{"compound": "Mn at the Σ19 (116) symmetric tilt grain boundary about [1-10] in bcc Mo", "system": "replacing molybdenum 2.3 Å from the grain-boundary plane, one solute atom for every 0.61 nm²", "method": "r2SCAN", "remark": "this method missed its lab check", "energy change on moving the solute from a substitutional site in bulk Mo to the segregation site [eV]": -0.12}